First-principles data

transition-state theory on optB88-vdW//r2SCAN+rVV10 (no better than guessing on published processes) gives the initial uptake of SnCl4 with no inhibitor on (2×1)-reconstructed Si(100) with each dimer atom capped by a single H compared with amorphous SiO₂ bearing 4.1 OH/nm² (precursor pressure of 10 Pa) (remark: r2SCAN+rVV10 missed its lab check on sticking probabilities; first steps on ideal surfaces, not a film's selectivity; one patch of a glass that a learned potential made; the limits are for a further step that takes 1 s or no time; the slab has a lower form; this approach missed its lab check on selectivity; uptake on H-terminated Si may be too low; uptake on SiO2 may be too low) a lower bound of the common logarithm of the H-terminated Si to SiO₂ uptake-rate ratio at T = 250 °C of -6.4, a lower bound of the common logarithm of the H-terminated Si to SiO₂ uptake-rate ratio at T = 400 °C of -5.0, a lower bound of the common logarithm of the H-terminated Si to SiO₂ uptake-rate ratio at T = 550 °C of -6.0, an upper bound on log₁₀[r_uptake(H-terminated Si)/r_uptake(SiO₂)] at T = 250 °C of -4.2, an upper bound on log₁₀[r_uptake(H-terminated Si)/r_uptake(SiO₂)] at T = 400 °C of -3.1 and an upper bound on log₁₀[r_uptake(H-terminated Si)/r_uptake(SiO₂)] at T = 550 °C of -2.4.